With transition-state theory on rev-vdW-DF2//r2SCAN+rVV10, we obtain for the reaction OH* + toluidine → C7H8N* + H2O (toluidine = p-toluidine) on methylated a-SiO2 slab modeling SiOCH, bearing 2.8 Si-CH3 groups and 1.4 OH groups per nm² (1.45 nm² supercell, gas pressure 10 Pa) (remark: this method missed its lab check on sticking probabilities; one patch of a glass that a learned potential made; the slab may have a lower form) a log10 of the net rate per site in s⁻¹, ignoring competing reactions (150 °C) of -12.9, a log10 of the net rate per site in s⁻¹, ignoring competing reactions (250 °C) of -10.9, a log10 of the net rate per site in s⁻¹, ignoring competing reactions (350 °C) of -9.5 and a log10 of the net rate per site in s⁻¹, ignoring competing reactions (450 °C) of -8.4.
With one-shot HSE06 on r2SCAN+rVV10 orbitals and geometries, we obtain for a (10-10) slab in vacuum with 6 cation layers cleaved from bulk wurtzite ZnO (space group P6_3mc) (after in-plane lattice relaxation, areas referred to the as-cut slab, bare surfaces) (remark: this method missed its lab check; the k-mesh can miss a band edge) an ionisation energy (from the bulk band edge, mean of both faces) of 7.29 eV.
With RPBE//rev-vdW-DF2, we obtain for the reaction MoO2F* → MoOF* + O* on Mo(111) an activation barrier from the adsorbed reactant of 0.71 eV.
With HSE06-D3//r2SCAN+rVV10, we obtain for Ti(NMe2)4 adsorbed on β-Si3N4(0001) with 6.0 OH and 6.0 NH per nm² (intact molecule, surface coverage 0.67 nm^-2) (remark: not checked against measurements; the surface is metastable, as it has a lower form; at best metastable, as a reacted form is lower in r2SCAN+rVV10) an adsorption energy (negative if bound) of -0.99 eV.
Calculations on an F atom (bonded to Nb; accepting an H bond from O; one of 5 alike) of intact adsorbed NbF5 on α-Al2O3 (0001) (hydroxylated, bridging OH: 15.3 nm⁻²) (adsorbate coverage of 0.73 per nm²) with r2SCAN ΔSCF on r2SCAN+rVV10 geometries (remark: not checked against measurements; a bond of the surface opens; less sure, as electrons probably drifted into a level that the hole pulls down) yield a core-level F 1s binding-energy shift (relative to F bonded to Nb in gaseous NbF5, 1.84 Å from its heavy neighbour) of -3.20 eV and a final-state (screening) part of the F 1s shift (relative to F bonded to Nb in gaseous NbF5, 1.84 Å from its heavy neighbour) of -1.12 eV.
With r2SCAN+rVV10//rev-vdW-DF2, we obtain for O adatom on Rh(111) precovered with 10.2 O atoms per nm² (slab area 1.57 × 10⁻¹⁴ cm² per cell) (remark: the same calculation in rev-vdW-DF2 missed its lab check on clean surfaces; the slab's lower magnetic state isn't used; the clean surface's cell may differ in width) a change in adsorption energy from the clean surface (positive if weaker) of 0.84 eV.
With r2SCAN+rVV10//rev-vdW-DF2, we obtain for the reaction Pt(MeCp)(CH3)3* → Pt(cyclo[C(CH2)CHCHCHCH])(CH3)3* + H* on Si-terminated PtSi(011) (axes b < a < c) (remark: the same calculation in rev-vdW-DF2 missed its lab check) an activation barrier from the adsorbed reactant of 0.82 eV and an energy of the transition state relative to the gas-phase reactant of -0.44 eV.
With CCSD(T)//PBE0-D3(BJ), we obtain for the gas-phase reaction BMe2(NHtBu) → BMe2(NH2) + Me2C=CH2 (remark: not checked against measurements) an activation enthalpy at 298 K (one step) of 341.5 kJ/mol.